Simulation summary

When Be dissolved in TaN (tantalum nitride) [#189] (element-rich limits at μ$_i$ = μ$_i$(pure element) or where a vacancy formation energy reaches zero, other compounds neglected) is calculated with RPBE on r2SCAN geometries (remark: the same calculation in r2SCAN missed its lab check; may not be converged with the cell's size; this route is in doubt), the equilibrium activation energy Q for diffusion via Ta vacancies in the Ta-rich limit, measured from its lowest-energy site is 6.07 eV and the activation energy for Ta-vacancy-mediated diffusion at equilibrium under N-rich conditions, referenced to the most stable site is 4.10 eV.